| Crystal | Space group | Theory | Remark | Highest Γ phonon frequency (with NAC) [cm⁻¹] | lab value |
|---|---|---|---|---|---|
| ZrS3 | P21/m | BLYP | it relaxed far from the starting structure | 500 | - |
| α′-Ga2S3 | Cc | r²SCAN+D4 | - | 435 | Ga2S3 (γ, F-43m): zone-centre LO phonon 10.8 THz (298 K, infrared reflectivity) |